DFT results

ωB97M-V//ωB97X-D3(BJ) predicts that gaseous IrCl2Br2 (name: dibromodichloroiridium) (remark: a ground state's spin is unsure) has an electronic energy of the quartet relative to the doublet of 0.05 eV.

ωB97X-D3(BJ) predicts that gaseous SnCpCl3⁻ (doublet, anion of: trichloro(cyclopentadienyl)tin) has a largest Cl-Sn-Cp angle of 137 degrees.

hybrid DFT (HSE06) gives a Si vacancy close to the SiO₂/4H-SiC interface, SiO₂ covering both polar faces of the 4H-SiC (0.7 Å into the 4H-SiC from interface 1, the Si face, (0001), of 4H-SiC against SiO2, at a site bonded to 3 C + 1 O) (remark: one site in one model; a metastable level; the defect moves or rebonds away from this site; includes a wider rearrangement of the stack; its rebonding leaves an atom further out short of a bond; a broken-symmetry spin state; this method missed its lab check; includes rebonding) a vertical level above valence band of 4H-SiC (charge -1 to 0) of 1.12 eV, a relaxation energy after the vertical transition (charge -1 to 0) of 1.39 eV and a mass-weighted displacement ΔQ between the charge states (0/-1) of 23.1 amu^½ Å.

DFT-PBEsol predicts that a substitutional tantalum atom in fcc silver (remark: this method missed its lab check) has a relaxation volume of 1.0 Å³, a slope of the formation energy with tensile biaxial strain in the (111) plane of -8 meV/% and a slope of the formation energy with tensile strain under uniaxial stress along [100] of -1 meV/%.

ωB97M-V//ωB97X-D3(BJ) predicts that gaseous Mo(MeCp) (name: (methylcyclopentadienyl)molybdenum) has a change in the cation's energy on relaxing from the neutral's geometry of -0.47 eV and a change in the anion's energy on relaxing from the neutral's geometry of -0.16 eV.

CCSD(T)//PBE0-D3(BJ) predicts that the gas-phase reaction ZrCl3(NHiPr) → ZrCl3(NH2) + propene (remark: not checked against measurements) has a reaction enthalpy at 298 K of 79.9 kJ/mol.

PBEsol on HSE06 geometries predicts that a carbon interstitial defect in zinc-blende gallium arsenide (charge +1, spin 1/2, about C2v symmetry, nucleus: Ga with 4 As at 2.43 to 2.46 Å, 3.47 Å from the atom with the most spin, mean of 4 alike) (remark: the isotropic part lacks core polarization) has an isotropic ⁶⁹Ga hyperfine coupling a of 121 MHz and an axial ⁶⁹Ga hyperfine coupling b (A∥ = a + 2b) of 8.69 MHz.

HSE06 (relaxed in HSE06) gives interstitial H in amorphous In-Ga-Zn oxide (In:Ga:Zn = 1:3:2) (168-atom sample no. 6, Fermi level at the conduction band minimum, against ½H2) (remark: a learned potential made the glass; the activation energy is too high, to judge by measurements) a lowest formation energy plus long-range migration barrier (charge +1) of 0.73 eV.

PBE0-D3(BJ)//ωB97X-D3(BJ) predicts that the gas-phase dissociative ionization e⁻ + Hf(EtCp)(NMe2) → Hf(EtCp)⁺ + NMe2 + 2 e⁻ (remark: not checked against measurements; a ground state's spin is unsure) has a thermochemical threshold energy at 0 K of 9.52 eV.

rev-vdW-DF2//r2SCAN+rVV10 gives the reaction O-H* + HfCp(NMe2)3 → O-Hf(C5H5)(NMe2)2* + HNMe2 (HfCp(NMe2)3 = (cyclopentadienyl)tris(dimethylamido)hafnium) at a full inhibitor layer of butanoic acid (bound by nPrCOOH + OH* → C4H7O2* + H2O; 3.4 per nm²) on amorphous SiO₂ with 4.1 OH/nm² (slab cell with a surface area of 1.45 nm²) (remark: not checked against measurements; from a constrained structure, not a true saddle; one patch of a glass that a learned potential made; the slab has a lower form) a transition-state energy (relative to the separated reactants) of 0.50 eV, an activation barrier (from the adsorbed state) of 1.29 eV and a shift of the transition-state energy by the inhibitor (inhibited less uninhibited surface, each at its best site) of 1.97 eV.

r2SCAN + harmonic transition-state theory predicts that Clᵢ diffusion in AlMo₃ (space group Pm3̄n, no. 223) (P_HCl = P_H₂ = 1 bar, hypothetical dilute solution with compound formation suppressed) (remark: not checked against measurements) has a log10 of the permeability in atoms/(m s) (100 °C) of -86.9, a log10 of the permeability in atoms/(m s) (400 °C) of -40.6 and a log10 of the permeability in atoms/(m s) (800 °C) of -19.0.

r2SCAN-D4/SMD//B3LYP-D4 gives the aqueous cleavage of the Si-N bond of Si(NH2)(OH)2-NH2 (a cluster model of silicon nitride) by acid hydrolysis with H3O⁺ (3 further explicit waters, etchant at 1 mol/L, associative path) (remark: this method missed its lab check; in ωB97M-V/SMD it lies below a neighboring minimum, so is no barrier from that side) a Gibbs energy of the second transition state relative to the separated reactants (H transfer, 25 °C) of -20.4 kJ/mol and a Gibbs energy of the third transition state relative to the separated reactants (2 H transfers, 25 °C) of -21.2 kJ/mol.

HSE06-D3(BJ)//r2SCAN+rVV10 predicts that the reaction H2 → H* + H* on native cobalt oxide, modelled as wurtzite CoO(0001) with 5.7 bridging OH/nm² (slab cell with a surface area of 1.40 nm²) (remark: not checked against measurements) has a reaction energy (from the separated reactants to the adsorbed products) of -0.23 eV.

HSE06 on r2SCAN+rVV10 geometries gives a 5-layer stack of WSe2 in AbA BcB CbC BaB AbA stacking (sites lettered from the bottom, anions in capitals) (remark: not checked against measurements) a conduction band minimum relative to the vacuum above (at 0.53 of the way from Γ to K) of -3.652 eV, a share of the conduction band minimum on layer 1 from the bottom of 13 %, a share of the conduction band minimum on layer 2 from the bottom of 31 %, a share of the conduction band minimum on layer 3 from the bottom of 34 %, a share of the conduction band minimum on layer 4 from the bottom of 16 % and a share of the conduction band minimum on layer 5 from the bottom of 6 %.

rev-vdW-DF2//r2SCAN+rVV10 gives the reaction Hf(NEtMe)4 → HfC12H32N4(H)* (in which the surface's O-H bond parts, with what it took from the surface in brackets; Hf(NEtMe)4 = tetrakis(ethylmethylamido)hafnium) at a full inhibitor layer of bis(dimethylamino)dimethylsilane (bound by SiMe2(NMe2)2 + H* → SiC4H12N* + C2H7N; 1.7 per nm²), less one molecule per cell, on amorphous HfO₂ with 6.7 OH/nm² (slab cell with a surface area of 1.19 nm²) (remark: not checked against measurements; crowded by its periodic images; one patch of a glass that a learned potential made) an activation barrier (from the adsorbed state) of 0.07 eV.

r2SCAN + Landauer transport gives Ta substituting for Si at the Σ11 (113)[11̄0] symmetric tilt grain boundary in fluorite CoSi₂ (with 2.13 solute atoms per square nanometre) (remark: this method missed its lab check on pure metals' clean boundaries; may not be converged) a specific resistance added to the clean boundary's of 1.3 fΩ m², a specific resistance of 3.28 fΩ m², a mean electron reflection probability of 72.5 % and a Landauer conductance per area of 0.2209 ×10¹⁵ S/m².

rev-vdW-DF2 gives NH-covered Ir(211) (lateral cell area: 1.09 nm²) a work function (7.3 per nm²) of 3.69 eV, a mean Bader charge per adsorbate (7.3 per nm²) of -0.55 e, a work function (9.1 per nm²) of 3.67 eV, a mean Bader charge per adsorbate (9.1 per nm²) of -0.55 e, a work function (11.0 per nm²) of 3.64 eV and a mean Bader charge per adsorbate (11.0 per nm²) of -0.54 e.

HSE06 ΔSCF predicts that an O atom (bonded to 1 H at 1.01 Å, 1 Zn at 2.02 Å and 2 In at 2.12 to 2.41 Å; bonded to the added H; 6.6 Å into the amorphous In3GaZn2O8 from the interface) at Sn on In's site with added H (charge +2; 7.1 Å into the amorphous In3GaZn2O8 from the interface) in a stack of a-Al₂O₃ on a-In₃GaZn₂O₈ (remark: atoms' shifts narrowly missed their lab check; one small model of the interface) has a core-level O 1s binding-energy shift (relative to the same atom without the defect) of 2.42 eV.

one-shot HSE06 on r2SCAN+rVV10 orbitals and geometries predicts that a free-standing (111) slab of polar orthorhombic (Pca21) Hf₀.₅Zr₀.₅O₂ with 5 cation layers (polar along c, Hf and Zr ordered in alternate layers, after adsorption of 1 NH₃ on each face of the 45 Å² cell) (remark: not checked against measurements; sensitive to the arrangement of H) has a change in ionisation energy from the bare film (from the bulk band edge, mean of both faces) of -1.24 eV.

HSE06 ΔSCF on r2SCAN+rVV10 geometries gives a Hf atom (in Cl3Hf; bonded to 3 Cl, and to 2 Si of the surface) of the adsorbed product of the step HfCl4 → HfCl3* + Cl* on bare Si(100), with buckled dimers (p(2×2)) (coverage 0.85 per nm²) (remark: its lab check passed, but had no case like this; its calibration, in a metal, may not carry over; the product may have lower forms; less sure, as electrons probably drifted into a level that the hole pulls down; less sure for a transition metal in a compound) a core-level Hf 4f7/2 binding energy (from the vacuum level of the adsorbate-free surface, calibrated to one measured line) of 21.36 eV.

r2SCAN on HSE06 geometries gives substitutional zinc on the indium site in bixbyite indium oxide (space group Ia3̄, no. 206) (charge 0, spin 1/2, on the In site with 6 O at a mean 2.19 Å, about C2 symmetry, nucleus: O with 4 In at 2.18 to 2.26 Å, 2.92 Å from the atom with the most spin, mean of 2 alike) (remark: a lower, rearranged state exists; in a test radical the isotropic part was over 25% off the all-electron value) an isotropic ¹⁷O hyperfine coupling a of -2.71 MHz and an axial ¹⁷O hyperfine coupling b (A∥ = a + 2b) of -5.42 MHz.

DFT (r2SCAN) gives an In atom (bonded to 4 O; to 5 O without the defect; 3.23 Å from the defect) at an O vacancy (charge +2; the missing O was bonded to 1 In, 1 Ga and 1 Zn; nearest metals Zn at 2.3 Å, Zn at 2.8 Å, Ga at 3.0 Å, Ga at 3.0 Å and In at 3.2 Å) in InGaZnO₄ (amorphous, quench rate = 3 K/ps) (remark: not checked against measurements; a learned potential made the glass; without the cell's charged background, about 0.2 eV higher per unit of positive charge; with the core hole its sign may differ) an initial-state In 1s binding-energy shift (relative to its element's mean in the defect-free film) of 1.00 eV and an initial-state In 1s binding-energy shift (relative to the same atom without the defect) of 0.57 eV.

RPBE on rescaled rev-vdW-DF2 geometries predicts that subsurface interstitial O under the Si-terminated IrSi(011) surface (axes b < a < c, the most weakly bound atom of an adsorbed layer of 5.1 O atoms/nm² (4 per cell), with the others left on the surface, most stable site up to 2.15 Å deep) (remark: the same calculation in rev-vdW-DF2 missed its lab check on pure metals; the layer reconstructs the surface, and other reconstructions may be lower; a whole plane shifted sideways, so it may depend on the slab's size; metastable, as a structure with another adatom moved lies lower; reference state: metastable, as a structure with a displaced host atom lies lower) has an energy relative to O on the surface of 1.22 eV.

r2SCAN-D4//ωB97X-D3(BJ) predicts that the reactant complex of the gas-phase abstraction Ru(dmbd)(CO)3 + Cl → Ru(CH3C(CH2)C(CH2)CH2)(CO)3 + HCl (doublet; dmbd: 2,3-dimethylbutadiene) (remark: not checked against measurements) has an enthalpy at 298 K relative to the separated reactants of -144.4 kJ/mol.